1. Al2Co2Ir2ReHf (P-4m2): SOGGA (remark: doubtful: it includes the strain energy of another functional's geometry) enthalpy of formation -0.45 eV/atom